{"formula": "ordered Ge₀.₈Sn₀.₂Se", "sg": "R3̄m", "xc": "r2SCAN", "remark": "doubtful: it includes the strain energy of another functional's geometry", "ΔH_f [eV atom⁻¹]": -0.18}
{"formula": "BiNbI8", "sg": "C2/m", "xc": "PET-OMat-S+D3(BJ) (machine-learned potential)", "ΔH_f [eV atom⁻¹]": -0.70}
{"formula": "BaPbHf2O6", "sg": "P4/mmm", "xc": "r2SCAN", "ΔH_f [eV atom⁻¹]": -3.19}
{"formula": "RbK2Mn2O4", "sg": "Cmcm", "xc": "PBE+U", "ΔH_f [eV atom⁻¹]": -1.72}
{"formula": "CsNaMnH6", "sg": "F-43m", "xc": "PET-OMat-S+D3(BJ) (machine-learned potential)", "ΔH_f [eV atom⁻¹]": -0.05}
{"formula": "Al₃AsS₃", "sg": "R3m", "xc": "PET-OMat-S (machine-learned potential)", "ΔH_f [eV atom⁻¹]": -0.09}
{"formula": "CaIn₃Sn₃Zr", "sg": "P4mm", "xc": "LDA", "remark": "doubtful: it includes the strain energy of another functional's geometry", "ΔH_f [eV atom⁻¹]": -0.30}
{"formula": "GeSi₃TaTi₃", "sg": "Pm", "xc": "PBEsol", "ΔH_f [eV atom⁻¹]": -0.71}
{"formula": "Ba₃Nb₂O₉Zr", "sg": "P4/mmm", "xc": "SevenNet-l3i5 (machine-learned potential)", "ΔH_f [eV atom⁻¹]": -2.91}
{"formula": "B1 CSi", "xc": "PET-OMAD-S (machine-learned potential)", "remark": "doubtful: it includes the strain energy of another functional's geometry", "ΔH_f [eV atom⁻¹]": 0.39, "experiment": "CSi (phase not stated): formation enthalpy -65.29 kJ/mol (298.15 K)"}
{"formula": "Pb2SrIrO6", "sg": "Fm-3m", "xc": "r2SCAN", "remark": "doubtful: it includes the strain energy of another functional's geometry", "ΔH_f [eV atom⁻¹]": -1.33}
{"formula": "InBAlN3", "sg": "P3m1", "xc": "PBE", "remark": "doubtful: it includes the strain energy of another functional's geometry", "ΔH_f [eV atom⁻¹]": -0.28}
{"formula": "C₇Nb₅Ta₂", "sg": "C2/m", "case": "C2/m-ordered, unlike-pair fraction 33%", "xc": "PET-OMat-S (machine-learned potential)", "ΔH_f [eV atom⁻¹]": -0.56}
{"formula": "FeReZr", "sg": "Amm2", "xc": "PBE", "ΔH_f [eV atom⁻¹]": -0.30}
{"formula": "GeBiSb3Te7", "sg": "P3m1", "xc": "rev-vdW-DF2", "ΔH_f [eV atom⁻¹]": -0.14}
{"formula": "GeO₂", "sg": "P6₃/mmc", "xc": "SevenNet-l3i5 (machine-learned potential)", "ΔH_f [eV atom⁻¹]": -1.50, "experiment": "GeO2 (phase not stated): formation enthalpy -580 kJ/mol (298 K)"}